First-principles data

bixbyite In2O3, pair made of an In-site vacancy and a Mg substitutional on In, charge -1, spin 1/2, on the In site with 6 O at a mean 2.18 Å and the In site with 6 O at a mean 2.19 Å, about C1 symmetry, nucleus: In with 6 O at 2.09 to 2.49 Å, 3.33 Å from the atom with the most spin; DD-PBE0 on HSE06 geometries; NQCC of ¹¹⁵In 311 MHz; local spin population from Voronoi analysis -0.001 electrons